Computed values

formula  symmetry  case  method  remark  result
Cu2HgSiO4  Pmn21  (021) surface  DFT-r2SCAN  perhaps lowered by a distortion  γ$_{surf}$ 0.41 J/m²
Rb$_2$SnO$_3$  #63  -  DFT-r2SCAN  -  total magnetic moment per atom 0.00 μB/atom
TlVO$_3$  #28  -  DFT-r2SCAN  -  volume per atom 16.9 Å^3/atom
KTaMoO6  Cc  -  DFT-r2SCAN  -  total magnetic moment per atom 0.00 μB/atom
MoAlGe  #63  -  DFT-r2SCAN  -  volume per atom 15.1 Å^3/atom
Sc2AsS  P4/nmm  -  DFT-r2SCAN  -  total magnetic moment per atom 0.00 μB/atom
Fe$_6$GaAl  #65  -  DFT-r2SCAN  -  formation energy -0.15 eV per atom
AlZrTe  P4/nmm  -  DFT-r2SCAN  -  mean specific surface energy of the Wulff polyhedron 0.53 J/m²; percentage area of the main crystallographic form in the equilibrium habit 55 %; flatness of the equilibrium crystal habit 3.02; elongation of the equilibrium crystal shape 1; sphericity Ψ of the equilibrium particle shape 0.75; nanoparticle formation energy (size 5 nm) -0.564 eV per atom